* ZrMnSi (space group Pnma, no. 62): r²SCAN G 99 GPa, elastic modulus 237 GPa
* PaVN3 (space group Pnma): r²SCAN G 120 GPa, elastic modulus 310 GPa
* FeIrSi (space group Pnma, no. 62): r²SCAN G 69 GPa, elastic modulus 187 GPa
* VCo$_{3}$Pd$_{2}$ (space group P$\bar{6}$2m, no. 189): r²SCAN G 73 GPa, elastic modulus 192 GPa